Calculated properties

Compound  Symmetry  Case  Method  Remark  Result
C_i near the SiO2/4H-SiC(1-100) interface  -  1.2 Å into the amorphous SiO2 from interface 2, bonded to 1 C + 3 Si at charge +2, bonded to 4 Si at charge -2, Fermi level at the VBM of 4H-SiC, against graphite  HISS  one site in one model; includes a wider rearrangement of the stack; the defect moves or rebonds away from this site; not checked against measurements  defect formation energy in charge state +1 0.98 eV; defect formation energy in charge state -1 4.69 eV; defect formation energy in charge state -2 8.43 eV
NH2NH adsorbate on the Ir(211) slab with a pre-existing adlayer of 1.6 Cp rings/nm²  -  1.82 nm² cell  r2SCAN+rVV10//rev-vdW-DF2  the same calculation in rev-vdW-DF2 missed its lab check on clean surfaces  E_f (vs. NH3(g), H2(g)) 0.28 eV
a P vacancy near the interface of HfO2 on In-terminated InP(001)  -  4.9 Å into the InP from interface 2, the lower cation-terminated (001) face of InP against HfO2, at a site bonded to 4 In, Fermi level at the VBM of InP, against black P  HSE06  one site in one model; not checked against measurements  defect formation energy in charge state +1 1.92 eV; defect formation energy in charge state 0 2.98 eV; defect formation energy in charge state -1 3.70 eV; defect formation energy in charge state -2 5.36 eV
AlI4 on the Al/Cu-terminated (101) facet of the θ phase of CuAl2  -  -  optB88-vdW//rev-vdW-DF2  the same calculation in rev-vdW-DF2 missed its lab check  reaction energy of formation from solid aluminum, gaseous HI and gaseous H2 -5.85 eV
H_i near the interfaces of ZrO2 with a SiO2 interlayer on Si(001)  -  1.4 Å into the amorphous ZrO2 from interface 3, the second interface of SiO2 with ZrO2, bonded to 1 O at charge +1, bonded to 2 Zr at charge -1, Fermi level at the VBM of Si, against H2 molecules  HISS  one site in one model; not checked against measurements  defect formation energy in charge state +1 -0.60 eV
substitutional gallium (Ga_Al) near the interface in an amorphous Al2O3-on-InGa3Zn2O8 stack, both layers amorphous  -  5.1 Å into the amorphous Al2O3 from interface 1, at a site bonded to 6 O, Fermi level at the VBM of amorphous InGa3Zn2O8, against α-Ga and fcc Al  HSE06  one site in one model; a hybrid's energy for a metal is a doubtful reference; not checked against measurements  defect formation energy in charge state +1 2.19 eV; defect formation energy in charge state 0 3.18 eV
atomic H adsorbed on Si-terminated NbSi2(10-12) precovered with 3.9 N(CH3)2 per nm²  -  1.53 nm² cell  RPBE//rev-vdW-DF2  the same calculation in rev-vdW-DF2 missed its lab check on clean surfaces  energy of formation from H2(g) -0.26 eV; ΔΔE_ads vs. clean surface (positive = weaker binding) 0.06 eV
ScAl  No. 221  neutral Sc vacancy defect, rich limits set by the pure elements or spontaneous vacancies, ignoring other compounds  PBEsol on r2SCAN geometries  not checked against measurements  E_f (Sc-rich) 1.28 eV; E_f (Al-rich) 0.35 eV